Calculations on an interstitial H atom paired with a N vacancy (H_i–V_N) in AlN (aluminium nitride) (charge -2, atom: Al with 1 H at 1.63 Å and 3 N at 1.97 to 2.02 Å, 1.6 Å from the defect) with r²SCAN ΔSCF (remark: such values missed their lab check, which had only other elements) yield a ΔE_B(Al 2p) relative to the perfect crystal of -1.47 eV, an Al 2p BE shift due to initial-state effects, relative to the perfect lattice of -0.93 eV and a ΔE_B(Al 2p) due to final-state effects (vs. the pristine host) of -0.54 eV. Calculations on an Al atom (bonded to 6 O at 1.77 to 2.09 Å; 5.2 Å into the amorphous Al2O3 from the interface) in a stack of bilayer of a-Al2O3 on top of a-InGaZn4O7 with r²SCAN ΔSCF on HSE06 geometries (remark: atoms' shifts narrowly missed their lab check; one small model of the interface; the frozen core made Al's shifts 12% off in test molecules) yield an Al 2p core-level shift with respect to the mean binding energy in the a-Al2O3 interior of -0.17 eV. With PBEsol ΔSCF on HSE06 geometries, we obtain for an Al atom (bonded to 4 O at 1.75 to 1.80 Å; 2.3 Å into the amorphous Al2O3 from the interface) in a stack of Al2O3 on GaAs(001) with As termination (remark: atoms' shifts narrowly missed their lab check; one small model of the interface; the frozen core made Al's shifts 12% off in test molecules) an Al 2p core-level shift with respect to the mean binding energy in the a-Al2O3 interior of 0.08 eV, an Al 2p binding energy shift without final-state screening, measured from the average line inside the amorphous Al2O3 of 0.29 eV and an Al 2p final-state shift vs. the mean BE inside the a-Al2O3 layer of -0.21 eV. Calculations on an interstitial Ru atom (Ru_i) in α-aluminum(III) oxide in R-3c (charge +2, atom: Al with 6 O at 1.81 to 2.07 Å and 1 Ru at 2.27 Å, 2.3 Å from the defect) with r²SCAN ΔSCF (remark: such values missed their lab check, which had only other elements) yield a ΔE_B(Al 2p) relative to the perfect crystal of 0.85 eV, an Al 2p BE shift due to initial-state effects, relative to the perfect lattice of 1.13 eV and a ΔE_B(Al 2p) due to final-state effects (vs. the pristine host) of -0.28 eV. Calculations on an Al atom (bonded to 5 O at 1.86 to 1.96 Å; 2.5 Å into the amorphous Al2O3 from the interface) in a stack of amorphous Al2O3 on β-Ga2O3(-201) with PBEsol ΔSCF on HSE06 geometries (remark: atoms' shifts narrowly missed their lab check; one small model of the interface; the glass has partly ordered; the frozen core made Al's shifts 12% off in test molecules) yield an Al 2p core-level shift with respect to the mean binding energy in the a-Al2O3 interior of 0.43 eV, an Al 2p binding energy shift without final-state screening, measured from the average line inside the amorphous Al2O3 of 0.49 eV and an Al 2p final-state shift vs. the mean BE inside the a-Al2O3 layer of -0.06 eV. Calculations on Al on Ge's site next to interstitial F in diamond-cubic Ge in Fd-3m (at the measured lattice, charge -2, atom: Al with 1 F at 1.80 Å and 4 Ge at 2.45 to 2.58 Å, part of the defect) with PBEsol ΔSCF on r²SCAN geometries (remark: such values missed their lab check, which had only other elements; one k-point can split like atoms by about 0.3 eV) yield an Al 2p core-level binding energy shift relative to substitutional Al on the Ge site in charge state -1 of -0.06 eV. Calculations on an Al atom (bonded to 4 O at 1.77 to 1.79 Å; 3.2 Å into the amorphous Al2O3 from the electrode's outer plane) in a stack of amorphous Al2O3 between Mo(110) electrodes with 6.2 more O per nm² with LAK ΔSCF on r²SCAN geometries (remark: atoms' shifts narrowly missed their lab check; one small model of the interface; the stack has a lower, rebuilt form; the shift's zero is unsure by a few tenths of an eV; the frozen core made Al's shifts 12% off in test molecules) yield an Al 2p core-level shift with respect to the mean binding energy in a-Al2O3 3–5.5 Å from the metal of 0.06 eV. Calculations on an Al atom (bonded to 4 O at 1.77 to 1.78 Å; 4.5 Å into the amorphous Al2O3 from the interface) in a stack of Al2O3 on In0.5Ga0.5As(001) with As termination with r²SCAN ΔSCF on HSE06 geometries (remark: atoms' shifts narrowly missed their lab check; one small model of the interface; the alloy is an ordered stand-in; the frozen core made Al's shifts 12% off in test molecules) yield an Al 2p core-level shift with respect to the mean binding energy in the a-Al2O3 interior of 0.17 eV. With r²SCAN ΔSCF on HSE06 geometries, we obtain for an Al atom (bonded to 5 O at 1.80 to 2.03 Å; 1.0 Å into the amorphous Al2O3 from the interface) in a stack of a-Al2O3/ZnO(11-20) (remark: atoms' shifts narrowly missed their lab check; one small model of the interface; the frozen core made Al's shifts 12% off in test molecules) an Al 2p core-level shift with respect to the mean binding energy in the a-Al2O3 interior of -0.29 eV. Calculations on an Al atom (bonded to 4 O at 1.76 to 1.79 Å; 5.3 Å into the amorphous Al2O3 from the electrode's outer plane) in a stack of W(110)/amorphous Al2O3/W(110) stack with r²SCAN ΔSCF (remark: atoms' shifts narrowly missed their lab check; one small model of the interface; the stack has a lower, rebuilt form; the shift's zero is unsure by a few tenths of an eV; the frozen core made Al's shifts 12% off in test molecules) yield an Al 2p core-level shift with respect to the mean binding energy in a-Al2O3 3–5.5 Å from the metal of -0.03 eV. With PBEsol ΔSCF on HSE06 geometries, we obtain for an Al atom (bonded to 5 O at 1.76 to 2.20 Å; 3.9 Å into the amorphous Al2O3 from the interface at the N face (000-1) of GaN) in a stack of Al2O3 on GaN(0001) (remark: atoms' shifts narrowly missed their lab check; one small model of the interface; the glass has partly ordered; the frozen core made Al's shifts 12% off in test molecules) an Al 2p core-level shift with respect to the mean binding energy in the a-Al2O3 interior of 0.26 eV, an Al 2p binding energy shift without final-state screening, measured from the average line inside the amorphous Al2O3 of 0.30 eV and an Al 2p final-state shift vs. the mean BE inside the a-Al2O3 layer of -0.04 eV. Calculations on an Al atom (bonded to 6 O at 1.87 to 2.19 Å; 3.9 Å into the amorphous Al2O3 from the electrode's outer plane) in a stack of amorphous Al2O3 film with TiN(001) top and bottom electrodes with PBEsol ΔSCF on r²SCAN geometries (remark: atoms' shifts narrowly missed their lab check; one small model of the interface; the stack has a lower, rebuilt form; the shift's zero is unsure by a few tenths of an eV; the frozen core made Al's shifts 12% off in test molecules) yield an Al 2p core-level shift with respect to the mean binding energy in a-Al2O3 3–5.5 Å from the metal of 0.04 eV, an initial-state Al 2p CLS relative to the average line 3 to 5.5 Å into the amorphous Al2O3 from the metal of 0.08 eV and a ΔBE(Al 2p) from final-state screening (vs. a-Al2O3 average at 3–5.5 Å from the metal) of -0.04 eV. With r²SCAN ΔSCF on HSE06 geometries, we obtain for an Al atom (bonded to 3 O at 1.81 to 1.86 Å and 1 Hf at 2.99 Å; 1.6 Å from the defect's centre; 0.2 Å into the amorphous HfO2 from the interface) at an O vacancy (charge -1; spin moment 1 μB; 1.7 Å into the amorphous HfO2 from the interface) in a stack of bilayer of a-HfO2 on top of a-Al2O3 (remark: atoms' shifts narrowly missed their lab check; one small model of the interface; the mean of any spin-split line; includes a wider rearrangement of the stack; the frozen core made Al's shifts 12% off in test molecules) an Al 2p chemical shift relative to the same atom in the absence of the defect of -1.87 eV. With PBEsol ΔSCF on HSE06 geometries, we obtain for an Al atom (bonded to 4 O at 1.75 to 1.81 Å; 2.1 Å from the defect's centre; 2.0 Å into the amorphous Al2O3 from the interface) at an O vacancy (charge +2; 1.2 Å into the amorphous Al2O3 from the interface) in a stack of bixbyite-In2O3(001)/a-Al2O3 heterostructure (remark: atoms' shifts narrowly missed their lab check; one small model of the interface; the frozen core made Al's shifts 12% off in test molecules; not converged with the cell's size) a ΔBE(Al 2p) vs. the interior mean of defect-free amorphous Al2O3 of 0.81 eV and an Al 2p core-level shift in the initial-state approximation, relative to the average for atoms inside the amorphous Al2O3 in the absence of the defect of 0.84 eV. Calculations on an Al atom (bonded to 1 H at 1.71 Å and 5 O at 1.82 to 1.92 Å; bonded to the added H; 0.1 Å into the amorphous Al2O3 from the interface) at interstitial H (charge -1; 0.3 Å into the amorphous ZrO2 from the interface) in a stack of bilayer of a-ZrO2 on top of a-Al2O3 with r²SCAN ΔSCF on HSE06 geometries (remark: atoms' shifts narrowly missed their lab check; one small model of the interface; the frozen core made Al's shifts 12% off in test molecules) yield an Al 2p chemical shift relative to the same atom in the absence of the defect of -0.61 eV. Calculations on substitutional Ge paired with substitutional Al (GeSi–AlSi) in Si (elemental silicon) (charge -1, atom: Al with 3 Si at 2.41 Å and 1 Ge at 2.43 Å, part of the defect) with PBEsol ΔSCF on r²SCAN geometries (remark: such values missed their lab check, which had only other elements; one k-point can split like atoms by about 0.3 eV) yield an Al 2p core-level binding energy shift relative to substitutional Al on the Si site in charge state -1 of 0.05 eV. With HSE06 ΔSCF, we obtain for an Al atom (bonded to 4 O at 1.72 to 1.82 Å; 5.3 Å into the amorphous Al2O3 from the interface) in a stack of amorphous Al2O3 on amorphous Si3N4 (remark: atoms' shifts narrowly missed their lab check; one small model of the interface; the frozen core made Al's shifts 12% off in test molecules) an Al 2p core-level shift with respect to the mean binding energy in the a-Al2O3 interior of -0.26 eV. Calculations on an Al atom (bonded to 1 O at 1.83 Å and 6 Ti at 2.71 to 3.16 Å; in the electrode's outer plane) in a stack of amorphous HfO2 film with Ti3AlC(001) top and bottom electrodes with r²SCAN ΔSCF (remark: atoms' shifts narrowly missed their lab check; one small model of the interface; the stack's own moments are left out; the frozen core made Al's shifts 12% off in test molecules) yield an Al 2p core-level shift relative to the mean binding energy inside the electrode of 0.51 eV. Calculations on an Al atom (bonded to 4 O at 1.73 to 1.77 Å; 0.5 Å into the amorphous In3GaZn2O8 from the interface) in a stack of bilayer of a-Al2O3 on top of a-In3GaZn2O8 with PBEsol ΔSCF on HSE06 geometries (remark: atoms' shifts narrowly missed their lab check; one small model of the interface; the frozen core made Al's shifts 12% off in test molecules; includes this model's interface dipole) yield an Al 2p core-level shift with respect to the mean binding energy in the a-Al2O3 interior of -0.92 eV, an Al 2p binding energy shift without final-state screening, measured from the average line inside the amorphous Al2O3 of -0.80 eV and an Al 2p final-state shift vs. the mean BE inside the a-Al2O3 layer of -0.12 eV. With r²SCAN ΔSCF on HSE06 geometries, we obtain for an Al atom (bonded to 4 O at 1.71 to 1.85 Å; 2.1 Å from the defect's centre; 0.5 Å into the amorphous Al2O3 from the interface) at an O vacancy (charge +2; 0.5 Å into the amorphous SiO2 from the interface) in a stack of amorphous Al2O3 on amorphous SiO2 (remark: atoms' shifts narrowly missed their lab check; one small model of the interface; the frozen core made Al's shifts 12% off in test molecules) a ΔBE(Al 2p) vs. the interior mean of defect-free amorphous Al2O3 of 2.03 eV. With r²SCAN ΔSCF, we obtain for a Ga interstitial paired with Al replacing Ga (Ga_i–Al_Ga) in β-gallium sesquioxide in C2/m (charge +3, on the Ga site with 4 O at 1.84 to 1.87 Å, atom: Al with 6 O at 1.79 to 2.14 Å and 1 Ga at 2.49 Å, part of the defect) (remark: such values missed their lab check, which had only other elements) an Al 2p core-level binding energy shift relative to substitutional Al on the Ga site in charge state 0 of 1.09 eV, an initial-state Al 2p binding-energy shift with respect to the Al_Ga defect with charge 0 of 1.14 eV and a core-hole screening contribution to the Al 2p binding-energy shift with respect to substitutional Al_Ga with charge 0 of -0.05 eV. Calculations on Al on Zn's site next to a vacancy of Zn in wurtzite ZnO in P63mc (charge -1, atom: Al with 4 O at 1.73 to 1.80 Å, part of the defect) with r²SCAN ΔSCF (remark: such values missed their lab check, which had only other elements) yield an Al 2p core-level binding energy shift relative to substitutional Al on the Zn site in charge state +1 of -1.03 eV, an initial-state Al 2p binding-energy shift with respect to the Al_Zn defect with charge +1 of -1.05 eV and a core-hole screening contribution to the Al 2p binding-energy shift with respect to substitutional Al_Zn with charge +1 of 0.02 eV. With HSE06 ΔSCF, we obtain for an Al atom (bonded to 4 O at 1.74 to 1.81 Å; 3.0 Å from the defect's centre; 1.3 Å into the amorphous Al2O3 from the interface) at an O vacancy (charge +2; 2.0 Å into the amorphous Al2O3 from the interface) in a stack of amorphous Al2O3 on amorphous InGaZnO4 (remark: atoms' shifts narrowly missed their lab check; one small model of the interface; includes a wider rearrangement of the stack; the frozen core made Al's shifts 12% off in test molecules; not converged with the cell's size) an Al 2p chemical shift relative to the same atom in the absence of the defect of 0.66 eV. Calculations on an Al atom (bonded to 4 N at 1.89 to 1.92 Å; 5.9 Å into the Al0.25Ga0.75N from the interface at the metal face (0001) of Al0.25Ga0.75N) in a stack of SiO2 on polar-face Al0.25Ga0.75N with PBEsol ΔSCF on HSE06 geometries (remark: atoms' shifts narrowly missed their lab check; one small model of the interface; the frozen core made Al's shifts 12% off in test molecules) yield an Al 2p core-level shift with respect to the mean binding energy in the Al0.25Ga0.75N interior of 0.01 eV, an initial-state Al 2p binding-energy shift with respect to the average line position in the Al0.25Ga0.75N interior of 0.01 eV and a screening contribution to the Al 2p binding energy shift relative to the average in the Al0.25Ga0.75N interior of 0.00 eV.